one-shot HSE06 on r²SCAN+rVV10 orbitals and geometries run on free-standing (100) slab of polar orthorhombic (Pca21) ZrO2 with 6 cation layers, polar axis c, 1×2 cell, bare, doped with 1 Hf for Zr per 51 Å² cell, dopants in the second cation layer (remark: not checked against measurements; the doped film is only metastable; the k-mesh can miss a band edge) finished: ionization energy of the surface near the dopants = 8.33 eV, ionization potential on the side away from the dopants = 8.34 eV, depth of the conduction band minimum below the vacuum level of the face near the dopants = 3.12 eV, E_vac − E_CBM at the far surface = 3.14 eV, calculated band gap (counting any surface states) = 5.20 eV
transition-state theory on r²SCAN+rVV10 run on lone iridium adatom at a B step on Ir(111) whose edge has germanium in every second site (remark: this method missed its lab check on barriers; the adatom is metastable, as it's lower once it enters or rearranges the surface; the added element's arrangement is assumed) finished: adatom jump rate per path on the terrace at 25 °C = 8.3e+06 s⁻¹
r²SCAN+rVV10 with HSE06 band edges run on 2H-MoTe2 (space group P63/mmc, No. 194), Ba at the Mo position (remark: not converged with the cell's size; a charge may not be stable; such peaks were too low in GaN) finished: emission peak energy for radiative electron capture in charge state 0 = 0.81 eV
rev-vdW-DF2//r²SCAN+rVV10 run on N2H4 on bare beta-Si3N4(0001), coverage 0.67 per nm², intact (remark: not checked against measurements; the surface is metastable, as it has a lower form) finished: adsorption energy (negative if bound) = -2.84 eV